Simulation summary

Crystal	Symmetry	Method	ΔEf [eV per atom]
SrCu2GaAl	Imm2	r2SCAN meta-GGA	-0.24
KSbF4	Pmmn	r2SCAN meta-GGA	-2.74
C6H15Cu6NS5	P-1	r2SCAN+rVV10	-0.12
Cd(SeH)Br	C2/m	r2SCAN+rVV10	-0.54
K2TeI4Cl2	C2/m	r2SCAN+rVV10	-1.06
La2CoNi3As4	P-4m2	r2SCAN meta-GGA	-0.89
ScSeCl	Pmmn	r2SCAN+rVV10	-2.20
Gd3AmS6	P2_1/m	r2SCAN meta-GGA	-2.25
Pd3Sn2S2	I2_13	r2SCAN meta-GGA	-0.44
Sr6Bi2Ga12O27	R3	r2SCAN meta-GGA	-2.35
Hf2TaFe	P4/mmm	r2SCAN meta-GGA	0.02
Sc4Zr2Ga3N3	C2/c	r2SCAN meta-GGA	-1.32
Ce4CmO10	I4/mmm	r2SCAN meta-GGA	-3.58
C16H12B2Mn2O6	P2_1/c	r2SCAN+rVV10	-0.29
La4SnTe2S	Imma	r2SCAN+rVV10	-1.77
Co3B7O13I	R3c	r2SCAN+U	-2.28